First-principles data

InGaZnO$_{4}$ (amorphous, low density, 5.53 g/cm³), Ga atom (with a share of the trapped electrons; neighbours O at 1.92, 1.92 and 1.96 Å; nearest metal Zn at 2.51 Å; 1.74 Å from the defect) at an O vacancy (charge 0; the missing O was bonded to 1 In, 2 Ga and 1 Zn; nearest metals Zn at 1.5 Å, Ga at 1.7 Å, Ga at 2.3 Å, In at 2.4 Å and Ga at 3.7 Å) by DFT-r2SCAN (remark: such values missed their lab check; a learned potential made the glass) -> gallium-71 quadrupolar coupling C_Q 16.3 MHz, asymmetry η$_{Q}$ of the quadrupole coupling tensor 0.31